First-principles data

rev-vdW-DF2 run on CH2CH2OH adsorbed on Rh(111) finished: shortest adsorbate-to-substrate C–Rh bond distance = 2.10 Å, shortest adsorbate-to-substrate O–Rh bond distance = 2.21 Å, longest C–H bond in the adsorbed species = 1.11 Å, C–C bond length in the adsorbate = 1.50 Å, C–O bond length in the adsorbate = 1.46 Å, O–H bond length in the adsorbate = 0.98 Å